DFT results

gas-phase ion-pair dissociation e⁻ + InH$_{2}$I → InHI⁺ + H⁻ + e⁻ by ωB97M-V//ωB97X-D3(BJ) (remark: not checked against measurements) → 0 K thermochemical threshold energy 9.19 eV
amorphous phase of SiO$_{2}$, reaction Si-O + H2O → Si-OH + H-O of one molecule with one Si-O bond, for one representative 1.62 Å Si–O bond, attacked Si coordinated by 4 O, leaving O by 2 Si, Si–O–Si angle 128° by transition-state theory on r2SCAN+rVV10 (remark: not checked against measurements; a learned potential made the glass; no tunnelling or back reaction) → pre-exponential factor including the ZPE term at 900 °C (log10 of the value in s⁻¹) 12.3
the reaction cyclo[C(CH2CH3)CCHCHCH]* → cyclo[C(CHCH3)CCHCHCH]* + H* on Ru(10-15) by RPBE//rev-vdW-DF2 (remark: not checked against measurements) → energy of reaction with all species adsorbed separately -0.22 eV
the gas-phase ion-pair formation e⁻ + GeH3Et → GeH3⁻ + C2H5⁺ + e⁻ by PBE0-D3(BJ)//ωB97X-D3(BJ) (remark: not checked against measurements) → 0 K thermochemical threshold energy 9.64 eV